[GFN1-xTB (tight binding)] SnSi5Ge6 in Cm, +0.5% uniaxial strain along [010] (remark: doubtful: the gap is so narrow that the bands may be inverted): mean electron mass = 0.31 electron masses